First-principles data

1. clean NiSi(010) slab (Miller indices referred to the Pnma cell with b shortest), F atom (bonded to C; one of 2 alike) of intact adsorbed CF2, surface concentration Γ = 0.89 nm⁻²: RPBE ΔSCF on r²SCAN+rVV10 geometries (remark: its lab check passed, but had no case like this; the thin slab distorts; the surface is metastable, as it has a lower form; at best metastable, as a reacted form is lower; a bond of the surface opens) core-level F 1s binding energy (from the Fermi level, calibrated to one measured line) 685.97 eV
2. (0001) face of beta-Si₃N₄ carrying 6.0 NH₂ sites and 6.0 NH sites per nm², band of the symmetric N-H stretch of hydrogen-bonded NH2 bonded to Si (one mode per cell) at the reacting site before the step N-MoCl4* + NH3 → N-MoCl3(NH2)* + HCl (earlier: MoCl5 binds at N-H and loses Cl as HCl; one surface proton had also moved), lateral cell size 1.5 nm²: r²SCAN+rVV10 (remark: such values missed their lab check in r2SCAN+rVV10) harmonic wavenumber 3469 cm-1, harmonic wavenumber with D in place of H 2510 cm-1
3. Gd-doped rutile TiO₂ with 2 Gd replacing Ti and 1 O vacancy per 8 formula units, lowest in energy of the arrangements tried, relaxed to σ_ij = 0, C2 space group, indexed on the ideal rutile cell with a ≤ b: DFT-LDA (remark: not checked against measurements) lattice constant a 4.718 Å, lattice constant b 4.718 Å, lattice constant c 3.121 Å, volume per formula unit 34.51 Å³, largest deviation of a cell angle from 90° 6.7 degrees
4. magnesium monoxide (MgO), Al at the Mg position, charge +1, atom: O with 1 Al at 1.97 Å and 5 Mg at 2.11 to 2.26 Å, 2.0 Å from the defect: PBEsol ΔSCF on r²SCAN geometries (remark: such values missed their lab check) core-level O 1s binding-energy shift (relative to the perfect crystal) 0.73 eV